Formula; Space group; Theory; Mean atomic volume [Å³ per atom]
ScAsSe3; P21/m; WC; 24
BiLi2Cs; Pmmn; rMS-RPBEl; 36